When the (0001) facet of europium (Eu) [P6$_3$/mmc, #194] (t$_{film}$ = 12.2 Å) is calculated with DFT (PBEsol), the magnetic moment per atom is 7.51 Bohr magnetons per atom.
We ran HSE06 hybrid DFT on the (11-20) surface of LaCo2 [P6/mmm] (9.7 Å film) (remark: doubtful: the cells may be in different spin or electronic states, so their differences needn't come from the stated change) and found that its magnetic moment per atom is 0.86 Bohr magnetons per atom.
When the (11-20) facet of VCrTlI$_6$ [P312, #149] (t$_{film}$ = 10.6 Å) is calculated with HISS, the magnetic moment per atom is 0.67 Bohr magnetons per atom.
When the (010) facet of TbHO$_2$ [P2$_1$/m, #11] (t$_{film}$ = 3.6 Å) is calculated with HSEsol, the magnetic moment per atom is 1.50 Bohr magnetons per atom.
When Al$_4$Rh$_2$CoMn [I4mm, #107] is calculated with SOGGA, the magnetic moment per atom is 0.21 Bohr magnetons per atom.
When Ni$_7$Pd$_4$Fe [P2/m, #10] is calculated with r2SCAN meta-GGA, the magnetic moment per atom is 0.83 Bohr magnetons per atom.
When Al$_6$Cu$_2$IrCo$_5$ [Pm, #6] is calculated with r2SCAN meta-GGA, the magnetic moment per atom is 0.53 Bohr magnetons per atom.
We ran DFT (PBEsol) on Rh$_5$Cr [Cmmm, #65] and found that its magnetic moment per atom is 0.12 Bohr magnetons per atom.
We ran PBEsol+SOC on TaMnNi6 [P4/mmm] and found that its magnetic moment per atom is 0.54 Bohr magnetons per atom.
When the (001) facet of Ti$_2$NiO$_5$ [Cmcm, #63] (t$_{film}$ = 4.9 Å) is calculated with r2SCAN meta-GGA, the magnetic moment per atom is 0.25 Bohr magnetons per atom.
When GaCo$_3$ [Pm-3m, #221] is calculated with DFT-LDA, the magnetic moment per atom is 0.95 Bohr magnetons per atom.
When the (110) facet of Pt$_3$Fe$_2$Mo [P4/mmm, #123] (t$_{film}$ = 7.6 Å) is calculated with r2SCAN meta-GGA, the magnetic moment per atom is 1.18 Bohr magnetons per atom.
When Ni$_3$Ir [P4/mmm, #123] is calculated with r²SCAN+rVV10, the magnetic moment per atom is 0.74 Bohr magnetons per atom.
When NpH2 [Fm-3m] is calculated with r2SCAN meta-GGA (remark: not the ground state), the magnetic moment per atom is 1.25 Bohr magnetons per atom.
When VHfCr$_2$N$_4$ [R3m, #160] is calculated with SOGGA, the magnetic moment per atom is 0.66 Bohr magnetons per atom.
When the (010) surface of Fe5NiAl6 [Cmmm] (18.1 Å film) is calculated with DFT (PBEsol) (remark: doubtful), the magnetic moment per atom is 0.35 Bohr magnetons per atom.
We ran DFT (PBEsol) on the (001) facet of TiTa$_2$O$_6$ [P4$_2$/mnm, #136] (t$_{film}$ = 13.3 Å) and found that its magnetic moment per atom is 0.04 Bohr magnetons per atom.
We ran HSE06 hybrid DFT on a sheet of Ca2MnBr6 [C2/m] (2 layers) and found that its magnetic moment per atom is 0.56 Bohr magnetons per atom.
We ran r2SCAN meta-GGA on Pt$_4$Co$_3$W$_2$ [C2/m, #12] and found that its magnetic moment per atom is 0.42 Bohr magnetons per atom.
When the (11-20) facet of Ce$_2$O$_2$S [P-3m1, #164] (t$_{film}$ = 3.9 Å) is calculated with DFT (PBEsol), the magnetic moment per atom is 0.40 Bohr magnetons per atom.
When the (010) surface of Ca2MnO4 [Pbam] (13.9 Å film) is calculated with TASK, the magnetic moment per atom is 0.43 Bohr magnetons per atom.
We ran DFT-LDA on the (100) surface of YFe2GeP [I4mm] (7.7 Å film) (remark: doubtful) and found that its magnetic moment per atom is 0.03 Bohr magnetons per atom.
We ran LDA+SOC on ULi$_2$N$_2$ [P-3m1, #164] and found that its magnetic moment per atom is 0.16 Bohr magnetons per atom.
When PtPdFe$_4$B$_4$ [P4/m, #83] is calculated with r²SCAN+SOC, the magnetic moment per atom is 1.04 Bohr magnetons per atom.